Calculated properties

According to MACE-MPA-0 (machine-learned potential), Li16Ta2N8O (space group R-3, no. 148) (-1.5% biaxial strain in the (0001) plane) has an energy relative to the unstrained cell of 2.273 meV/atom and a mean in-plane stress, positive in tension of -2.484 GPa.
According to SevenNet-0 (machine-learned potential), LiCo2O4 (space group P2/m, no. 10) (+1.5% uniaxial strain along [010], other dimensions held) has an energy relative to the unstrained cell of 1.023 meV/atom and a uniaxial stress, positive in tension of 2.250 GPa.
According to PET-OMat-S (machine-learned potential), W2TiVO8 (space group Pmmm, no. 47) (+5.4% shear strain between [010] and [001]) (remark: doubtful: it relaxed to a cell whose proportions differ from the given one's by over 8%) has an energy relative to the unstrained cell of 4.423 meV/atom and a shear stress of 2.247 GPa.
According to DFT (PBE), cesium hexabromoselenate (Cs2SeBr6) (space group Fm-3m, no. 225) (-1% biaxial strain in the (001) plane) has an energy relative to the unstrained cell of 0.509 meV/atom and a mean in-plane stress, positive in tension of -0.245 GPa.
According to SevenNet-0 (machine-learned potential), TaNb2Ru3 (space group P4/mmm, no. 123) (-1.2% biaxial strain in the (100) plane) has an energy relative to the unstrained cell of 0.221 meV/atom and a mean in-plane stress, positive in tension of -0.061 GPa.
According to GFN1-xTB (tight binding), a 2D form of TiSSe (+1.5% uniaxial strain in its plane, at right angles to a shortest lattice vector) has an energy relative to the unstrained cell of 0.941 meV/atom and a uniaxial stress, positive in tension of 0.604 N/m.
At the EAM (force field) level, Ag2CuAl (space group P3m1) (-1.6% uniaxial strain along [11-20]) shows an energy relative to the unstrained cell of 1.416 meV/atom and a uniaxial stress, positive in tension of -1.839 GPa.
According to MACE-MPA-0 (machine-learned potential), Ag2TaNbO6 (space group R3, no. 146) (-2% biaxial strain in the (0001) plane) has an energy relative to the unstrained cell of 7.819 meV/atom and a mean in-plane stress, positive in tension of -5.145 GPa.
According to MACE-MPA-0 (machine-learned potential), β-dimolybdenum nitride (-2% biaxial strain in the (001) plane) has an energy relative to the unstrained cell of 20.01 meV/atom and a mean in-plane stress, positive in tension of -14.38 GPa.
At the MACE-MPA-0 (machine-learned potential) level, strontium iron niobate (Sr2FeNbO6) (space group P4/mmm, no. 123) (+1.5% biaxial strain in the (110) plane) shows an energy relative to the unstrained cell of 4.714 meV/atom and a mean in-plane stress, positive in tension of 3.744 GPa.
At the rigid-ion Morse (force field) level, Mg2TiGeO6 (space group R3, no. 146) (+1.6% biaxial strain in the (0001) plane) shows an energy relative to the unstrained cell of 6.908 meV/atom and a mean in-plane stress, positive in tension of 6.604 GPa.
According to SevenNet-l3i5 (machine-learned potential), TaNb (space group Cmmm) (+1.5% shear strain between [010] and [001]) has an energy relative to the unstrained cell of 0.446 meV/atom and a shear stress of 0.515 GPa.
According to rigid-ion Morse (force field), Mg2Zn3O5 (space group R3m, no. 160) (-1% biaxial strain in the (10-10) plane) has an energy relative to the unstrained cell of 1.217 meV/atom and a mean in-plane stress, positive in tension of -1.638 GPa.
At the DFT-LDA level, 1T-hafnium disulfide (space group P-3m1, no. 164) (-1.5% biaxial strain in the (0001) plane, other dimensions held) shows an energy relative to the unstrained cell of 5.978 meV/atom and a mean in-plane stress, positive in tension of -2.897 GPa.
According to PET-MAD-S 1.6 (machine-learned potential), Pt2Co2GeSi3 (space group Pm, no. 6) (-2.4% biaxial strain in the (001) plane) has an energy relative to the unstrained cell of 15.43 meV/atom and a mean in-plane stress, positive in tension of -7.758 GPa.
According to PET-OMAD-S+D3(BJ) (machine-learned potential), YAgO2 (space group P63/mmc, no. 194) (+3.6% biaxial strain in the (0001) plane, other dimensions held) has an energy relative to the unstrained cell of 29.10 meV/atom and a mean in-plane stress, positive in tension of 7.581 GPa.
At the DFT (PBEsol) level, CdZnGeO4 (space group Imma, no. 74) (+1% biaxial strain in the (010) plane) shows an energy relative to the unstrained cell of 1.586 meV/atom and a mean in-plane stress, positive in tension of 2.355 GPa.
According to DFT (PBEsol), hafnium silicate (HfSiO4) (space group Fmmm, no. 69) (-0.8% uniaxial strain along [010]) has an energy relative to the unstrained cell of 0.266 meV/atom and a uniaxial stress, positive in tension of -0.409 GPa.
At the DFT (PBEsol) level, Mg3Cd2O5 (space group I4/mmm, no. 139) (+1.2% biaxial strain in the (100) plane) shows an energy relative to the unstrained cell of 2.589 meV/atom and a mean in-plane stress, positive in tension of 3.273 GPa.
According to Stillinger-Weber (force field), CdZn3Se2Te2 (space group Pm) (+1.2% biaxial strain in the (001) plane) has an energy relative to the unstrained cell of 2.670 meV/atom and a mean in-plane stress, positive in tension of 1.308 GPa.
According to MACE-MPA-0 (machine-learned potential), HfZr2Nb2N5 (space group R3m) (-1.6% biaxial strain in the (0001) plane) has an energy relative to the unstrained cell of 6.625 meV/atom and a mean in-plane stress, positive in tension of -5.755 GPa.
At the GFN1-xTB (tight binding) level, rock-salt TiN (space group Fm-3m) (+1.5% biaxial strain in the (001) plane) shows an energy relative to the unstrained cell of 5.366 meV/atom and a mean in-plane stress, positive in tension of 5.386 GPa.
According to SevenNet-l3i5 (machine-learned potential), HfTi2V2N5 (space group R3m) (+0.8% biaxial strain in the (0001) plane) has an energy relative to the unstrained cell of 1.749 meV/atom and a mean in-plane stress, positive in tension of 3.627 GPa.
According to PET-OMat-S+D3(BJ) (machine-learned potential), SnSSe (space group Cm, no. 8) (-1% biaxial strain in the (001) plane) has an energy relative to the unstrained cell of 1.001 meV/atom and a mean in-plane stress, positive in tension of -0.681 GPa.
At the vdW-DF-C09 level, a 2D form of WSSe (+4% uniaxial strain along a shortest lattice vector) shows an energy relative to the unstrained cell of 17.59 meV/atom and a uniaxial stress, positive in tension of 4.488 N/m.
At the rev-vdW-DF2 level, Cu2WS2Se2 (space group P2, no. 3) (+4.5% uniaxial strain along [010]) shows an energy relative to the unstrained cell of 11.29 meV/atom.
At the PET-MAD-S 1.6 (machine-learned potential) level, GaAlAsSb (space group R3m, no. 160) (+3% biaxial strain in the (0001) plane) shows an energy relative to the unstrained cell of 18.27 meV/atom and a mean in-plane stress, positive in tension of 3.623 GPa.
At the DFT (PBEsol) level, HfSn2 (space group P6222) (+2.4% biaxial strain in the (0001) plane, other dimensions held) (remark: doubtful) shows an energy relative to the unstrained cell of 18.21 meV/atom.
At the PET-OMAD-S (machine-learned potential) level, FePdAs2Se2 (space group P21, no. 4) (+4.5% shear strain between [100] and [010]) shows an energy relative to the unstrained cell of 7.043 meV/atom and a shear stress of 2.927 GPa.
According to PET-OMat-S (machine-learned potential), HfWO5 (space group Pm, no. 6) (+3% biaxial strain in the (100) plane) (remark: doubtful) has an energy relative to the unstrained cell of 17.03 meV/atom and a mean in-plane stress, positive in tension of 5.268 GPa.
According to DFT (PBE), BST50 (BaSrTi2O6) (space group P4/mmm, no. 123) (+1% uniaxial strain along [001], other dimensions held) has an energy relative to the unstrained cell of 0.975 meV/atom and a uniaxial stress, positive in tension of 2.772 GPa.
According to SevenNet-l3i5 (machine-learned potential), TaVTe8 (space group P422, no. 89) (+2.4% biaxial strain in the (110) plane) has an energy relative to the unstrained cell of 3.793 meV/atom and a mean in-plane stress, positive in tension of 0.758 GPa.